Computed values

With harmonic transition-state theory on RPBE//rev-vdW-DF2, we obtain for Ti(CH3)Cl3* → Ti(CH2)Cl3* + H* on the Al-terminated Al3Ti(110) surface with 5.7 C2H5/nm² preadsorbed (1.4 nm² surface supercell) (remark: an adsorbed state may be short-lived; the layer rearranges into a higher form than its reference, and a lower one may exist; a lower path may have been missed; may be too fast, as any rise to the separated fragments isn't counted; the reactant is unbound in this method, so this means little) a log10 k_fwd (s⁻¹) at 200 °C of -22.3, a log10 k_fwd (s⁻¹) at 300 °C of -16.3 and a log10 k_fwd (s⁻¹) at 400 °C of -12.1.

With DFT-PBEsol, we obtain for PtAl2 (Fm-3m) (cubic fluorite, shear plane (110), shear direction [1-10], all other σij = 0) (remark: the same calculation in r2SCAN missed its lab check; in r2SCAN an instability sets in before the peak; the crystal gives way abruptly) a τ_ideal (true shear stress, first peak) of 19.1 GPa.

With HSE06 on r2SCAN geometries, we obtain for an O atom (bonded to 3 Ga; 3.90 Å from the defect) at interstitial H (charge -1; as H on metal; nearest metals Ga at 1.5 Å, Ga at 2.5 Å, Ga at 2.8 Å, Ga at 3.0 Å and Ga at 3.2 Å) in Ga2O3 in the amorphous state (remark: such values missed their lab check; a learned potential made the glass; usually not the lowest form at this charge; includes a lasting rearrangement of the glass) a ¹⁷O quadrupolar coupling constant C_Q of 5.61 MHz.

Calculations on the band of the symmetric Si-C stretch of CH3 bonded to Si (one mode per cell) at the reacting site after the step SiMe3(NMe2) → SiMe3* + NMe2* on pristine Rh(111) slab (1.0 nm² supercell) with rev-vdW-DF2 (remark: the product may have lower forms) yield a mean bond distance of the stretching bonds of 1.902 Å.

Calculations on a free-standing 0.39 nm thick (0001) film of Al3Ir (P63/mmc) (3 atomic layers, both faces Al-terminated and cut 1.32 Å above the next Al/Ir layer) with DFT-r2SCAN (remark: magnetic here, unlike the bulk, perhaps spuriously; another spin state competes) yield a maximum atomic magnetic moment of 0.08 μB, a minimum local magnetic moment (negative if antiparallel to the largest) of 0.00 μB and a sum of local magnetic moments per 4-atom cell of 0.23 μB.

With HSE06-D3(BJ)//r2SCAN+rVV10, we obtain for the etch reaction CrF3(s) + HCl(g) → CrF2Cl(g) + HF(g) of bulk CrF3 (R-3c) (remark: only r2SCAN+rVV10 has a lab check's verdict) an overall reaction energy per atom removed of 3.14 eV.

With r2SCAN+rVV10, we obtain for an O vacancy near the interface between amorphous Al2O3 and monolayer MoS2, Al2O3 on top (within a-Al2O3, 5.3 Å beyond interface 2, first shell of 3 Al) (remark: one site in one model; one charge is only metastable; the same calculation in HSE06 missed its lab check) a CTL (+1/0) referenced to the VBM of single-layer MoS2 of 1.85 eV.

With PBE0-D3(BJ), we obtain for the gas-phase reaction Ni(MeCp)2 + NH3 → Ni(MeCp)(NH2) + MeCpH (remark: not checked against measurements) an entropy of reaction, ΔS_rxn (T = 298 K, P = 1 bar) of 42 J/(mol K).

Calculations on Ti_{Hf}–Sn_{Hf} in monoclinic HfO2 (charge +1, spin 1/2, about C1 symmetry, nucleus: Ti with 7 O at 1.89 to 2.24 Å, part of the defect, 2.06 Å from the atom with the most spin) with PBEsol on HSE06 geometries (remark: transition-metal guests' couplings missed their lab check; the orbital term is left out, and may be large) yield an axial component of the ⁴⁷Ti hyperfine tensor, (A∥ − a_iso)/2 of -0.14 MHz.

Calculations on gaseous Ni(SiCl3)(tmeda)Cl (tmeda: tetramethylethylenediamine) with ωB97M-V//ωB97X-D3(BJ) (remark: a ground state's spin is unsure) yield a multiplicity of the electronic ground state of 3.

Calculations on the etch step (*N)3SiF + HF(g) + NH3(g) → (*N)2SiF2 + *NH + NH3(g) (HF breaking the Si-N back bond, with NH3 as the proton's relay) on β-Si3N4(10-10) with 4.5 NH2 and 4.5 NH per nm² (1.32 nm² cell) with HSE06-D3(BJ)//r2SCAN+rVV10 with a ωB97M-V cluster correction (remark: r2SCAN+rVV10 missed its lab check on barriers) yield an activation energy from the adsorbed state of 1.27 eV, a ΔE‡ measured from the separated reactants of -0.04 eV and a ΔE‡_rev (adsorbed products → TS) of 0.70 eV.

Calculations on an ordered alloy with Zn on 1 of 16 W sites in W (Im-3m) (neutral W15Zn cell of symmetry Pm-3m, in tension along [100], other stresses relaxed) with RPBE (remark: not checked against measurements; earlier instabilities weren't tested) yield an ideal strength in tension (first peak of the true stress vs. strain curve) of 21.8 GPa, a nominal tensile strain at the stress maximum of 12.5 % and a relative change in theoretical tensile strength σth vs. the pure host of -20.4 %.

Calculations on N on O's site next to a vacancy of O in cubic Y2O3 (Ia-3) (charge +1, C1 symmetry, local vibrational mode: the only one, mainly a stretch of Y-N) with HSE06 at r2SCAN's lattice (remark: its lab check passed, but had no case like this) yield a harmonic wavenumber of 673 cm^-1.

With DFT-HSE06, we obtain for Hf on Al's site next to Mg on Al's site in wurtzite AlN (P63mc) (charge -1, spin 1/2, about Cs symmetry, nucleus: N with 3 Al at 1.87 to 1.89 Å and 1 Hf at 2.12 Å, 2.12 Å from the atom with the most spin) a ¹⁴N nuclear quadrupole coupling constant of 0.61 MHz, an EFG asymmetry parameter η of 0.73, a spin-up minus spin-down electron count in the atom's Voronoi cell of 0.051 electrons, a local s-channel spin population (PAW-sphere projection) of 0.002 electrons and an atomic p spin population ρp (PAW sphere) of 0.009 electrons.

With transition-state theory on PBE0-D3(BJ) on r2SCAN+rVV10 geometries, we obtain for one Cl2 molecule in Si36O75H6 model of amorphous SiO2 with a 1:6 OH-to-Si ratio (remark: not checked against measurements; the glass is a bond-switching model; uncertain by an order of magnitude or more; a real film may be far more permeable; in some cells a lower path may be missing, or counted from a lower form of the glass) a common logarithm of the infinite-dilution permeability in mol m⁻¹ s⁻¹ Pa⁻¹ at T = 200 °C (median of 5 supercells) of -30.6 and a common logarithm of the infinite-dilution permeability in mol m⁻¹ s⁻¹ Pa⁻¹ at T = 400 °C (median of 5 supercells) of -26.0.

Calculations on the reaction P=O + HCl → P(Cl)-OH of one molecule with one P=O bond in borophosphosilicate glass with three B and two P to 14 Si (modelled as Si28B6P4O75) (at one 1.45 Å bond picked for a low transition state and for a low product, with the attacked P bonded to 4 O, and the double bond's O to 1 P) with r2SCAN+rVV10 (remark: this method missed its lab check on reaction energies; the glass is a bond-switching model) yield a Gibbs free energy of reaction at 25 °C with each gas at 1 bar of 0.84 eV, a Gibbs free energy of reaction at 400 °C with each gas at 1 bar of 1.42 eV and a Gibbs free energy of reaction at 900 °C with each gas at 1 bar of 2.16 eV.

With RPBE//rev-vdW-DF2, we obtain for the elementary step Ta(CH3)2(NH3)Cl2* → Ta(CH3)2(NH2)Cl2* + H* on the N-terminated (10-11) surface of ε-phase TaN (remark: this method puts whole depositions too far uphill; a bond is so stretched that an adsorbate may be little more than its pieces) a reaction energy relative to isolated adsorbed species, without coadsorbate interactions of -0.82 eV.

With RPBE//r2SCAN+rVV10, we obtain for the etch step (*Ge)SiF3 + HF(g) → *GeH + SiF4(g) (HF breaking the last Si-Ge back bond) on hydrogen-terminated germanium (111) with one Ge-H bond per top-layer atom (1.25 nm² supercell) (remark: r2SCAN+rVV10 missed its lab check on barriers) an activation energy from the adsorbed state of 1.54 eV, a ΔE‡ measured from the separated reactants of 1.57 eV and a ΔE‡_rev (adsorbed products → TS) of 2.58 eV.

With RPBE//r2SCAN+rVV10, we obtain for the reaction GaCl(g) + H* → GaHCl* (insertion in a surface bond) at a surface N atom on H-covered GaN(000-1) surface (H on 3 of every 4 surface atoms, 1.05 nm² slab cell) (remark: not checked against measurements) an adsorption energy before reaction, E(adsorbed) − E(separated) of -0.67 eV and an energy of the product relative to the separated reactants of 0.01 eV.

With DFT-r2SCAN, we obtain for ZrO2 (Pca2₁) doped with Ce at 6.25% of the cation sublattice ((001) epitaxial film, biaxial strain of +3%, alloy modelled by one Zr30Ce2O64 SQS, spatially uniform switching where the spacer layers turn polar and the polar layers turn into spacers) (remark: the same calculation in r2SCAN+rVV10 missed its lab check; real films switch at far lower fields) a forward intrinsic coercive field (maximum-slope estimate from the switching path) of 27.8 MV/cm and a theoretical intrinsic coercivity from the steepest slope of the polarization-reversal path, backward of 24.3 MV/cm.

With rev-vdW-DF2, we obtain for an ordered monolayer of the alkyne C12H5F17 (R-C≡CH → RCC* + ½ H2, R = 1H,1H,2H,2H-perfluorodecyl) on pristine TiN(100) (coverage 2.8 molecules nm⁻², 1 per surface cell) a number of gauche defects in the chains of 0 per cell, an average number of molecule–surface bonds of 3 per molecule and a mean d(C_mol–Ti_surf) of 2.43 Å.

With G₀W₀@r2SCAN + r2SCAN+rVV10 relaxation energies, we obtain for the W_{Sb} defect in stibnite Sb2S3 (Pnma) (4c Wyckoff site, 5 S neighbors, mean distance 2.70 Å) (remark: spin-orbit coupling matters here, and is left out; less sure for a partly filled d or f shell; not converged with the cell's size; not checked against measurements) a (+3/+2) defect level above the top of the valence band of 0.84 eV.

Calculations on decohesion between adjacent (0001) planes in BeO (P6_3mc) (wurtzite, stepped cleavage plane, surface supercell 5.39 × 5.39 Å, angle 60°) with r2SCAN+rVV10 on r2SCAN geometries (remark: not checked against measurements; may depend on the slab's thickness) yield a relaxed W_sep (two-surface total, lowest-energy r2SCAN geometry found) of 4.82 J/m².

With ωB97M-V//ωB97X-D3(BJ), we obtain for the pre-reactive complex in the gas-phase reaction of TaBr5 with CH3CH(CH3)OH forming Ta(CH3CH(CH3)O)Br4 and HBr (singlet spin state) (remark: not checked against measurements) a ΔH(298 K) relative to separated reactants of -98.5 kJ mol⁻¹.

Calculations on an O vacancy near the interface of amorphous SiO2 on monolayer MoS2 (2.5 Å into the amorphous SiO2 from interface 1, total charge 0, reaction: Si-Si + NH3 → Si-NH2 + H-Si) with r2SCAN+rVV10 (remark: one path at one site in one model; not checked against measurements) yield an initial-state energy relative to the isolated neutral site and gas-phase NH3 of -1.01 eV, an apparent reaction barrier measured from the isolated neutral site and gaseous NH3 of 0.33 eV and an EFS − E(site⁰) − E(NH3, gas) of -2.40 eV.

With RPBE on r2SCAN geometries, we obtain for Rh migration by the vacancy mechanism in ZrC (Fm-3m) (on Zr's site, paired with a vacancy of Zr) (remark: not checked against measurements) a solute–vacancy binding energy (positive = attractive) of 2.26 eV.

With PBE0-D3(BJ)/SMD//B3LYP-D4, we obtain for the H3PO4-promoted aqueous-phase hydrolysis of the Si-N linkage in the SiF3-NHCH3 cluster representing SiCN (associative attack at 1 molar etchant, with 3 more water molecules included explicitly) (remark: this method missed its lab check) a Gibbs free energy of the reactant complex relative to the separated reactants at 25 °C of 24.5 kJ mol⁻¹, a G(first intermediate, adduct) − G(separated reactants) at 25 °C of 4.0 kJ mol⁻¹, a TS2 free energy vs. free reactants (2 H transfers, 25 °C) of 14.7 kJ mol⁻¹, a ΔG(IM2) relative to isolated reactants (adduct, T = 25 °C) of -49.2 kJ mol⁻¹, a Gibbs free energy of TS3 (Si-O bond formation) relative to the separated reactants at 25 °C of -23.0 kJ mol⁻¹ and a ΔG(separated reactants → adduct IM3) at 25 °C of -57.0 kJ mol⁻¹.

Calculations on Zn_{Al}–Mg_{Al} in α-Al2O3 (R-3c) (charge +1, spin 3/2, about C1 symmetry, nucleus: Al with 6 O at 1.83 to 1.99 Å, 6.6 Å from the atom with the most spin) with DD-PBE0 on HSE06 geometries (remark: the isotropic part lacks core polarization) yield a ²⁷Al Fermi contact coupling A_iso of -8.46 MHz and an axial part b of the aluminum-27 hyperfine interaction (A∥ = A_iso + 2b) of 0.41 MHz.

With r2SCAN on HSE06 geometries, we obtain for B on Si's site next to interstitial Ni in diamond cubic Si (Fd-3m) (charge 0, spin 1/2, about Cs symmetry, nucleus: Si with 4 Si at 2.36 to 2.44 Å and 1 Ni at 2.44 Å, 2.44 Å from the atom with the most spin, mean of 2 alike) (remark: another electronic state than HSE06's; the isotropic part lacks core polarization) a ²⁹Si isotropic hyperfine coupling constant of -11.5 MHz and an axial spin-dipolar term b of the ²⁹Si A-tensor (A∥ = a_iso + 2b) of -5.09 MHz.

With DFT-HSE06, we obtain for O_{i}–Hf_{In} in bixbyite In2O3 (Ia-3) (charge 0, spin 1/2, on the In site with 6 O at a mean 2.19 Å, about C1 symmetry, nucleus: In with 6 O at 2.12 to 2.27 Å, 2.58 Å from the atom with the most spin) (remark: this charge is never the stable one) a spin-up minus spin-down electron count in the atom's Voronoi cell of 0.002 electrons, a local s-channel spin population (PAW-sphere projection) of -0.003 electrons, an atomic p spin population ρp (PAW sphere) of -0.001 electrons and a Nd↑ − Nd↓ in the atom's PAW sphere of 0.003 electrons.

Calculations on the Fe_{Zn} defect in cubic ZnTe (neutral charge state, spin magnetic moment 4 μB) with r2SCAN + T-matrix and Boltzmann transport (remark: this method missed its lab check; leaves out scattering by the defect's spin or reorientation) yield a defect concentration nd that lowers κL by 10% at 300 K of 1.9e+20 cm^-3.

Calculations on the aqueous cleavage of the Ge-Ge bond of GeH3-GeH3 (a cluster model of germanium) by F⁻ with NH4⁺ (adduct-free direct pathway, 1 M etchant as a preformed complex, 3 added explicit waters) with PBE0-D3(BJ)/SMD//B3LYP-D4 (remark: this method missed its lab check; ωB97M-V's barriers for Ge and SiGe are far above those from measured etch rates) yield a ΔG‡ at 25 °C (maximum rise in G from the reactants or any prior minimum) of 151.1 kJ mol⁻¹ and a log₁₀(k_TST/s⁻¹) per bond (25 °C, [preassociated etchant] = 1 M) of -13.7.